Computed values

Crystal, Symmetry, Method, Remark, Formation energy from the elements [eV per atom]
PbGe4O9, C2, r2SCAN, -, -1.7
GaTaO4, Pnc2, rev-vdW-DF2, doubtful: it includes the strain energy of another functional's geometry, -2.6
Mo2PtNi, Pmm2, LAK, doubtful: it includes the strain energy of another functional's geometry, -0.1
tetragonal barium copper silver carbide (Ba2CuAgC), P4/mmm, PBEsol, -, 0.1